{"compound": "ScNbSi", "space_group": "P4/nmm", "system": "(100) surface, 3.8 Å film", "method": "optB86b-vdW", "work function [eV]": 3.5}
{"compound": "Bi1 Sb3 Te6", "space_group": "Imm2, #44", "system": "(100) slab, thickness t = 4.3 Å", "method": "r2SCAN+SOC", "work function [eV]": 4.2}
{"compound": "Ti2Ag", "space_group": "I4/mmm", "system": "(100) surface, 7.3 Å film", "method": "r2SCAN+D3(BJ)", "work function [eV]": 3.5}
{"compound": "Hf3NiGe2", "space_group": "Pnma", "system": "(100) surface, 5.3 Å film", "method": "r2SCAN meta-GGA", "work function [eV]": 4.2}
{"compound": "Cu1 Pd3 Zn1", "space_group": "Cmcm, #63", "system": "(001) slab, thickness t = 8.1 Å", "method": "r2SCAN+SOC", "work function [eV]": 4.8}
{"compound": "Y2Ni6B", "space_group": "Fm-3m", "system": "(111) surface, 17.8 Å film", "method": "GGA-PBEsol", "work function [eV]": 3.9}
{"compound": "Ge1 Mg1 Mn1", "space_group": "P4/nmm, #129", "system": "(100) slab, thickness t = 3.8 Å", "method": "DFT-LDA", "work function [eV]": 4.0}
{"compound": "Ag1 Hf1 In1 Pd1", "space_group": "F-43m, #216", "system": "(110) slab, thickness t = 7.0 Å", "method": "GGA-PBEsol", "work function [eV]": 4.4}
{"compound": "Pt1 Te2 Ti6", "space_group": "P-62m, #189", "system": "(10-10) slab, thickness t = 18.7 Å", "method": "HSE06 hybrid DFT", "work function [eV]": 3.8}
{"compound": "Al3 As5 B1 Ga1", "space_group": "Imm2, #44", "system": "(100) slab, thickness t = 5.8 Å", "method": "r2SCAN meta-GGA", "remark": "doubtful", "work function [eV]": 5.2}
{"compound": "In8 Sr1", "space_group": "I4/mmm, #139", "system": "(100) slab, thickness t = 19.6 Å", "method": "r2SCAN+D4", "remark": "doubtful: the cells may differ in a second way, such as a distortion that only some of them made, so their differences needn't come from the stated change", "work function [eV]": 3.9}
{"compound": "Pt1 Rh1 W1", "space_group": "Imm2, #44", "system": "(110) slab, thickness t = 8.9 Å", "method": "r2SCAN+SOC", "work function [eV]": 5.2}
{"compound": "Ba5 Ca1", "space_group": "P-62m, #189", "system": "(10-10) slab, thickness t = 12.8 Å", "method": "HSE06 hybrid DFT", "remark": "doubtful: the cells may differ in a second way, such as a distortion that only some of them made, so their differences needn't come from the stated change", "work function [eV]": 2.3}
{"compound": "Hf2 Mo1 Si2 Ta1", "space_group": "Pmn21, #31", "system": "(100) slab, thickness t = 5.3 Å", "method": "GGA-PBEsol", "work function [eV]": 4.0}
{"compound": "Ge1 La1 Pd2 Sb1", "space_group": "P4/nmm, #129", "system": "(110) slab, thickness t = 6.7 Å", "method": "HSE12", "work function [eV]": 4.1}
{"compound": "Ag1 O2 Tl1", "space_group": "R-3m, #166", "system": "(11-20) slab, thickness t = 6.9 Å", "method": "DFT-LDA", "work function [eV]": 5.7}
{"compound": "Ta4 W1", "space_group": "I4/m, #87", "system": "(100) slab, thickness t = 10.9 Å", "method": "DFT-LDA", "work function [eV]": 3.9}
{"compound": "Al1 Ga4 La1", "space_group": "Cmcm, #63", "system": "(110) slab, thickness t = 8.6 Å", "method": "HSE06 hybrid DFT", "work function [eV]": 3.3}
{"compound": "S3 Se5 Sn3 V1", "space_group": "Pm, #6", "system": "2D form, 1-layer slab", "method": "rVV10", "work function [eV]": 5.7}
{"compound": "Co1 Mn3", "system": "(0001)-oriented slab, roughly 8 Å in thickness, outermost Co sites occupied by Ir", "method": "r2SCAN meta-GGA", "work function [eV]": 5.3}
{"compound": "Sc1 Ti3", "space_group": "Pmmn, #59", "system": "(001) slab, thickness t = 5.2 Å", "method": "DFT-LDA", "work function [eV]": 3.3}
{"compound": "Cu8 Sb1", "system": "(110)-oriented slab, roughly 11 Å in thickness, outermost Cu sites occupied by Ag", "method": "GGA-PBEsol", "work function [eV]": 4.8}
{"compound": "Rh2 Zr1", "space_group": "Pnma, #62", "system": "(100) slab, thickness t = 5.5 Å", "method": "HSE06 hybrid DFT", "work function [eV]": 3.7}
{"compound": "Ag2 Al2 Co1", "space_group": "I4mm, #107", "system": "(100) slab, thickness t = 11.8 Å", "method": "GGA-PBEsol", "work function [eV]": 4.4}